Computed values

the reaction Nb(CH3)2* + H* → Nb(CH3)* + CH4* on Si-terminated NbSi2(10-12)
functional: rev-vdW-DF2
remark: the surface itself rearranges; the saddle is only one stage's, and another may be higher; the path may not begin at the reactant's pose; DFT didn't follow the whole path
Nb-C distance in the transition state (breaking bond): 2.29 Å
C-H distance in the transition state (forming bond): 1.59 Å
magnitude of the transition state's imaginary frequency (rigid slab): 976 cm-1
net Bader charge on the adsorbate in the transition state: 0.12 e
zero-point correction to the forward barrier: -0.06 eV